First-principles data

O6 Sn2 Ti1 Zr1 in P4mm, no. 99 | DFT (PBE) (remark: without LO-TO splitting) | maximum zone-center phonon frequency (no LO-TO splitting): 784 cm⁻¹
MgCu4Sn in F-43m | DFT (PBEsol) (remark: doubtful: it includes the strain energy of another functional's geometry) | ΔE_f: -0.13 eV per atom